[r2SCAN+SOC] hexagonal Nb4B2SnTe [P-6m2, hexagonal], under uniaxial strain of -2.4% in the [11-20] direction: V/N = 16 Å^3/atom
[DFT-PBEsol] orthorhombic BeMgCd2Te2Se2 [Cmm2, orthorhombic]: E_form = -0.6 eV atom⁻¹